At the PET-OMAD-S (machine-learned potential) level, ordered Mg$_{0.2}$Hg$_{0.6}$Zn$_{0.2}$Te (Imm2, No. 44) (biaxial ε$_{∥}$ = -0.75%, (100) plane) shows a ΔE vs. the undeformed cell of 0.722 meV atom⁻¹ and an average in-plane stress (tensile positive) of -0.471 GPa.

According to LDA, PbSnSSe (Pmm2, No. 25) (shear strain of +2.4% between the [100] and [010] directions) (remark: doubtful) has a ΔE vs. the undeformed cell of 0.711 meV atom⁻¹ and a σ$_{shear}$ of 0.391 GPa.

At the MACE-MPA-0 (machine-learned potential) level, ordered In$_{0.5}$Al$_{1.5}$O$_{3}$ (R3, No. 146) (biaxial ε$_{∥}$ = +1.6%, (0001) plane) shows a ΔE vs. the undeformed cell of 7.173 meV atom⁻¹ and an average in-plane stress (tensile positive) of 7.156 GPa.

At the PET-OMat-S (machine-learned potential) level, Ni$_{2}$AuSn (P4/mmm, No. 123) (biaxial ε$_{∥}$ = +2.4%, (001) plane) shows a ΔE vs. the undeformed cell of 4.514 meV atom⁻¹ and an average in-plane stress (tensile positive) of 1.862 GPa.

At the MACE-MPA-0 (machine-learned potential) level, Ag4CuNiSn2 (Pm) (-3.6% biaxial strain in the (001) plane, other dimensions held) shows a ΔE vs. the undeformed cell of 31.08 meV atom⁻¹ and an average in-plane stress (tensile positive) of -8.840 GPa.

According to PET-OMAD-S+D3(BJ) (machine-learned potential), Ba$_{3}$TiO$_{5}$ (I4/mcm, No. 140) (biaxial ε$_{∥}$ = +1%, (110) plane) has a ΔE vs. the undeformed cell of 1.445 meV atom⁻¹ and an average in-plane stress (tensile positive) of 1.342 GPa.

At the PET-OMat-S+D3(BJ) (machine-learned potential) level, Ba$_{2}$TiSnO$_{6}$ (P4/mmm, No. 123) (biaxial ε$_{∥}$ = +2%, (100) plane) shows a ΔE vs. the undeformed cell of 10.37 meV atom⁻¹ and an average in-plane stress (tensile positive) of 5.894 GPa.

According to MS2, NbSF2 (P4/mmm) (-1.5% biaxial strain in the (001) plane) (remark: doubtful) has a ΔE vs. the undeformed cell of 8.421 meV atom⁻¹.

At the PET-OMat-S+D3(BJ) (machine-learned potential) level, corundum-type indium oxide (biaxial ε$_{∥}$ = -1%, (0001) plane) shows a ΔE vs. the undeformed cell of 2.371 meV atom⁻¹ and an average in-plane stress (tensile positive) of -2.925 GPa.

At the EAM (force field) level, Ti$_{2}$CuAl (Cmmm, No. 65) (+2.4% uniaxial strain parallel to [100]) shows a ΔE vs. the undeformed cell of 2.063 meV atom⁻¹ and a uniaxial tensile stress (negative in compression) of 1.472 GPa.

According to rigid-ion Morse (force field), TiSi$_{2}$O$_{6}$ (C2, No. 5) (biaxial ε$_{∥}$ = +1.5%, (001) plane) has a ΔE vs. the undeformed cell of 1.354 meV atom⁻¹ and an average in-plane stress (tensile positive) of 0.956 GPa.

According to rev-vdW-DF2, ScGe$_{2}$SbTe$_{5}$ (P3m1, No. 156) (biaxial ε$_{∥}$ = -2%, (0001) plane) has a ΔE vs. the undeformed cell of 6.397 meV atom⁻¹ and an average in-plane stress (tensile positive) of -1.764 GPa.

At the optB88-vdW level, ordered WSe$_{0.5}$Te$_{1.5}$ (P3m1, No. 156) (biaxial ε$_{∥}$ = +3.6%, (0001) plane) shows a ΔE vs. the undeformed cell of 31.40 meV atom⁻¹ and an average in-plane stress (tensile positive) of 5.168 GPa.

At the rev-vdW-DF2 level, 2H-lead iodide (biaxial ε$_{∥}$ = +3%, (0001) plane) shows a ΔE vs. the undeformed cell of 5.707 meV atom⁻¹ and an average in-plane stress (tensile positive) of 0.702 GPa.

According to WC, FeSi-type cobalt monosilicide (shear strain of +4.5% between the [001] and [110] directions) has a ΔE vs. the undeformed cell of 8.593 meV atom⁻¹ and a σ$_{shear}$ of 5.702 GPa.

At the MACE-MPA-0 (machine-learned potential) level, Ti$_{3}$Co$_{2}$Al$_{2}$ (C2/m, No. 12) (biaxial ε$_{∥}$ = +1.5%, (001) plane) shows a ΔE vs. the undeformed cell of 3.408 meV atom⁻¹ and an average in-plane stress (tensile positive) of 2.454 GPa.